First-principles data

Al2AsGa4N5 (Cm) by PET-OMAD-S (machine-learned potential) => ΔE_f -0.60 eV/atom
Au4LiMnZn2 (P4/mmm), on the lattice of MnFeAu4Zn2 by DFT-r2SCAN => avg. NN distance r_NN 2.727 Å, mean distance between the lithium site and the 8 closest atoms 2.717 Å
CaO5RhSr2 (Immm) by DFT-HSE06 (remark: doubtful: the k-mesh, or the interpolation on it, may be too coarse) => electronic density of states near the Fermi level (within about 0.2 eV) 0.087 states/eV per atom
Heusler TiCo2Al (Fm-3m) by rVV10 => average volume per atom 12.5 Å³ per atom
ordered Mg1.5Zn0.5SnO3 (P4mm), at 1.5 GPa by rev-vdW-DF2 => average volume per atom 15.2 Å³ per atom
C14H14N4O4 (P-1), at 1 GPa by r2SCAN+D3(BJ) => a 4.580 Å, cell length b 8.384 Å, c 8.668 Å, volumetric mass density 1.621 g/cc, avg. NN distance r_NN 1.135 Å, largest O–ligand distance in the first coordination shell 1.222 Å
Bi8PdRh2Zn (Cmmm) by PET-OMAD-S (machine-learned potential) => energy per atom referenced to the I4/mmm atomic arrangement 2.528 meV per atom
CuHfPb (Pnma), +2% biaxial strain in the (100) plane, other dimensions held by DFT-r2SCAN => electronic density of states near the Fermi level (within about 0.4 eV) 0.499 states/eV per atom, strain energy per atom 9.279 meV per atom, mean in-plane normal stress in the tension-positive convention 3.846 GPa
S3Se3Sn2Zr (Cm) by r2SCAN+D3(BJ) => hole effective mass (harmonic mean over directions) 0.368 mₑ
AgCu5Ta2Ti2 (P4mm) by PET-OMat-S (machine-learned potential) => ΔE_f 0.03 eV/atom
MnAl (Pm-3m), -1.5% uniaxial strain along [111] by DFT-PBEsol => total magnetic moment per atom 0.93 μB/atom
Cu7Fe (I4/mmm) by EAM (force field) => K_0 137 GPa
perovskite KZnF3 (Pm-3m) by WC => electron effective mass 0.44 mₑ
Pb2SeTe (Fd-3m) by HSEsol (remark: doubtful: it includes the strain energy of another functional's geometry) => energy per atom referenced to the Imma atomic arrangement -13.88 meV per atom
Cl6CsIrLi (P312) by MVS => calculated bandgap 0.00 eV
Pt3SSe3Te2 (Cm) by HISS => electronic density of states near the Fermi level (within about 0.2 eV) 0.157 states/eV per atom
ordered Hf0.5Ti0.5Fe2 (P-3m1) by DFT-PBEsol => K_0 153 GPa
Sr3LaTa2Fe2O12 (P1), no spin by DFT-PBEsol => average volume per atom 11.7 Å³ per atom
Ga4ScTa2 (I4/mmm), -1.5% biaxial strain in the (001) plane by DFT-HSE06 => electronic density of states near the Fermi level (within about 0.2 eV) 0.277 states/eV per atom, strain energy per atom 7.736 meV per atom, mean in-plane normal stress in the tension-positive convention -4.817 GPa
ordered Ge0.5Si2.5N4 (I-4) by DFT-PBEsol => average volume per atom 9.9 Å³ per atom
Mg2ZrTiIr2Zn2 (P-4m2) by DFT-r2SCAN => K_0 142 GPa
La2MgO6Zr (R-3) by GAM => hole effective mass (harmonic mean over directions) 1.213 mₑ
Sr2TaNbN2O4 (P4cc), at 2.5 GPa by DFT-r2SCAN => electron effective mass 0.57 mₑ
Ir2V (Cmcm) by DFT-PBEsol => electronic density of states near the Fermi level (within about 0.2 eV) 0.947 states/eV per atom